Calculated properties

r2SCAN meta-GGA gives Zr$_{5}$Zn in P4/mmm a DOS near E$_{F}$ (about ±0.2 eV) of 1.222 states/eV per atom, a Hill-averaged shear modulus G$_{H}$ of 36.16 GPa, a VRH-averaged elastic modulus E of 96.24 GPa, a C11 of 141.8 GPa, a C12 of 54.48 GPa and a C13 of 87.11 GPa.
SCAN gives Ge$_{7}$Sn in P$\bar{4}$3m a DOS near E$_{F}$ (about ±0.2 eV) of 0.026 states/eV per atom.
OFR2 gives TiPt$_{3}$Al$_{5}$ in Imm2 (under uniaxial strain of +3% in the [100] direction, other dimensions fixed) a DOS near E$_{F}$ (about ±0.2 eV) of 0.579 states/eV per atom.
DFT-LDA gives platinum monogermanide in P6$_{3}$/mmc a DOS near E$_{F}$ (about ±0.2 eV) of 0.428 states/eV per atom, an average electron speed at the Fermi level of 7.918 10⁵ m/s, a Hill-averaged shear modulus G$_{H}$ of 37.46 GPa, a VRH-averaged elastic modulus E of 104.9 GPa, a C11 of 197.2 GPa and a C12 of 170.1 GPa.
DFT (PBEsol) gives Os4Pt5 in I4/mmm a DOS near E$_{F}$ (about ±0.2 eV) of 0.952 states/eV per atom, a Hill-averaged shear modulus G$_{H}$ of 162.5 GPa, a VRH-averaged elastic modulus E of 419.5 GPa, a C11 of 534.6 GPa, a C12 of 213.1 GPa and a C13 of 244.3 GPa.
HSE06 hybrid DFT predicts that PdPb in Cmcm has a DOS near E$_{F}$ (about ±0.2 eV) of 0.433 states/eV per atom and an average electron speed at the Fermi level of 10.06 10⁵ m/s.
r2SCAN meta-GGA predicts that Ba$_{4}$Mg$_{3}$Zn in P4/mmm (under biaxial strain of +2.4% in the (001) plane, other dimensions fixed) has a DOS near E$_{F}$ (about ±0.2 eV) of 0.829 states/eV per atom, a strain energy per atom of 5.439 meV atom⁻¹ and a mean in-plane stress σ$_{∥}$ (positive = tensile) of 0.850 GPa.
SCAN+rVV10 predicts that Au$_{2}$PBi in I$\bar{4}$2d (at the lattice parameters of In$_{2}$PBi) has a DOS near E$_{F}$ (about ±0.2 eV) of 0.808 states/eV per atom.
r2SCAN+rVV10 predicts that PbHgTe2 in Amm2 has a DOS near E$_{F}$ (about ±0.2 eV) of 0.533 states/eV per atom.
r2SCAN meta-GGA gives Fe$_{2}$AlS$_{2}$ in I4/mmm (at the lattice parameters of Fe$_{2}$TlS$_{2}$) a DOS near E$_{F}$ (about ±0.2 eV) of 0.349 states/eV per atom.
DFT-LDA predicts that Ni$_{2}$Mo$_{2}$AgCu$_{3}$ in P4mm (at the lattice parameters of Ti$_{2}$Mo$_{2}$AgCu$_{3}$) has a DOS near E$_{F}$ (about ±0.2 eV) of 1.081 states/eV per atom.
DFT-LDA predicts that nickel trialuminide in Pmmm (biaxially strained by -1.6% in the (010) plane) has a DOS near E$_{F}$ (about ±0.2 eV) of 0.407 states/eV per atom and an average electron speed at the Fermi level of 7.298 10⁵ m/s.